Computed values

formula  space group  system  functional  volume per atom [Å3/atom]
Cr4Ru  I4/m  ε_biax = +1% in the (001) plane  PET-OMAD-S (machine-learned potential)  12
MgBeZn2S4  R3m  -  LDA+U  18
Au2ZnSiTe4  I-42m  -  BLYP+D3(BJ)-ATM  29
Mg4ScAg3  Im-3m  -  r²SCAN  19
α-O  C2/m  under an applied pressure of 3 GPa  r²SCAN+D3(BJ)  13
HfNi4Al3  P4/mmm  -  MS-B86bl  13
BaSr3Zn2  P4mm  +1% uniaxial strain along [001]  r²SCAN+SOC  39
Ir2FeNi  I-4m2  -  r²SCAN+rVV10  13